Simulation summary

[DFT-r2SCAN] B4 ZnO, Cu–Li complex (Cu_Zn–Li_Zn), lowest-energy configuration for each charge state (remark: not checked against measurements): lowest eigenvalue of the elastic dipole tensor in charge state -1, with the Fermi level at the VBM (positive for lattice expansion) = -6.1 eV, intermediate principal value of the elastic dipole tensor (positive = expansive) for charge state -1, Fermi level at the VBM = -4.0 eV, elastic dipole tensor, max. principal value (q = -1, E_F at VBM, > 0 for expansion) = -2.7 eV
[DD-r2SCAN] monoclinic HfO2 [P21/c], Ti–O complex (Ti_Hf–O_i), lowest-energy configuration for each charge state (remark: not checked against measurements): lowest eigenvalue of the elastic dipole tensor in charge state 0 (positive for lattice expansion) = -9.0 eV, intermediate principal elastic dipole component, charge 0 (sign convention: positive = expansive) = -4.2 eV, elastic dipole tensor, max. principal value (q = 0, > 0 for expansion) = -1.3 eV
[DFT-PBEsol] monoclinic Ga2O3, Ti–vacancy complex (Ti_Ga–V_Ga), at the energy minimum of the migration path (remark: not checked against measurements): lowest eigenvalue of the elastic dipole tensor in charge state -2, with the Fermi level at the VBM (positive for lattice expansion) = -7.2 eV, intermediate principal value of the elastic dipole tensor (positive = expansive) for charge state -2, Fermi level at the VBM = 4.8 eV, elastic dipole tensor, max. principal value (q = -2, E_F at VBM, > 0 for expansion) = 8.8 eV
[DFT-r2SCAN] bixbyite In2O3, S–vacancy complex (S_O–V_O), at the energy minimum of the migration path (remark: a rival form or path lies close; not checked against measurements): lowest eigenvalue of the elastic dipole tensor in charge state +2, with the Fermi level at the VBM (positive for lattice expansion) = 4.0 eV, intermediate principal value of the elastic dipole tensor (positive = expansive) for charge state +2, Fermi level at the VBM = 12.4 eV, elastic dipole tensor, max. principal value (q = +2, E_F at VBM, > 0 for expansion) = 20.4 eV
[DFT-r2SCAN] wurtzite GaN [P63mc], substitutional Pb on the Ga site (Pb_Ga), lowest-energy configuration for each charge state (remark: not checked against measurements): lowest eigenvalue of the elastic dipole tensor in charge state 0 (positive for lattice expansion) = 16.7 eV, intermediate principal elastic dipole component, charge 0 (sign convention: positive = expansive) = 16.7 eV, elastic dipole tensor, max. principal value (q = 0, > 0 for expansion) = 18.2 eV
[DFT-HSE06] diamond cubic Si [Fd-3m], C–C complex (C_Si–C_i), lowest-energy configuration for each charge state (remark: the spin is unsure): lowest eigenvalue of the elastic dipole tensor in charge state 0 (positive for lattice expansion) = -9.1 eV, intermediate principal elastic dipole component, charge 0 (sign convention: positive = expansive) = -9.1 eV, elastic dipole tensor, max. principal value (q = 0, > 0 for expansion) = 5.8 eV
[DFT-r2SCAN] C11b MoSi2, substitutional P on the Si site (P_Si) (remark: not checked against measurements): minimum principal component of the elastic dipole tensor (positive = expansive) = -3.8 eV, median of the three elastic dipole tensor eigenvalues (positive when the crystal tends to expand) = 0.6 eV, P_1 (elastic dipole principal values ordered P_1 ≥ P_2 ≥ P_3, positive for dilatation of the crystal) = 0.6 eV
[DFT-r2SCAN] HfZrO4 [Pc], W on Hf's site next to interstitial O, an ordered alloy, in its lowest form at each charge (remark: not checked against measurements): lowest eigenvalue of the elastic dipole tensor in charge state 0 (positive for lattice expansion) = 2.1 eV, intermediate principal elastic dipole component, charge 0 (sign convention: positive = expansive) = 8.2 eV, elastic dipole tensor, max. principal value (q = 0, > 0 for expansion) = 10.3 eV
[DFT-PBEsol] cubic ZnTe [F-43m], H at an interstitial site (H_i), at the energy minimum of the migration path (remark: a rival form or path lies close; not checked against measurements): lowest eigenvalue of the elastic dipole tensor in charge state -1, with the Fermi level at the VBM (positive for lattice expansion) = -0.8 eV, intermediate principal value of the elastic dipole tensor (positive = expansive) for charge state -1, Fermi level at the VBM = 0.7 eV, elastic dipole tensor, max. principal value (q = -1, E_F at VBM, > 0 for expansion) = 1.4 eV
[DD-r2SCAN] beta-Si3N4 [P63/m], Pt at an interstitial site (Pt_i), lowest-energy configuration for each charge state (remark: not checked against measurements): lowest eigenvalue of the elastic dipole tensor in charge state -2, with the Fermi level at the VBM (positive for lattice expansion) = 4.6 eV, intermediate principal value of the elastic dipole tensor (positive = expansive) for charge state -2, Fermi level at the VBM = 4.6 eV, elastic dipole tensor, max. principal value (q = -2, E_F at VBM, > 0 for expansion) = 13.7 eV
[DFT-HSE06] alpha-Al2O3 [R-3c], substitutional Ru on the Al site (Ru_Al), lowest-energy configuration for each charge state (remark: the supercell may bias an open shell's anisotropy; not checked against measurements): lowest eigenvalue of the elastic dipole tensor in charge state +1, with the Fermi level at the VBM (positive for lattice expansion) = 5.6 eV, intermediate principal value of the elastic dipole tensor (positive = expansive) for charge state +1, Fermi level at the VBM = 8.0 eV, elastic dipole tensor, max. principal value (q = +1, E_F at VBM, > 0 for expansion) = 14.7 eV
[DFT-r2SCAN] bixbyite Y2O3, Mn on Y's site, in its lowest form at each charge (remark: the supercell may bias an open shell's anisotropy; not checked against measurements): lowest eigenvalue of the elastic dipole tensor in charge state 0 (positive for lattice expansion) = -15.8 eV, intermediate principal elastic dipole component, charge 0 (sign convention: positive = expansive) = -8.5 eV, elastic dipole tensor, max. principal value (q = 0, > 0 for expansion) = -6.6 eV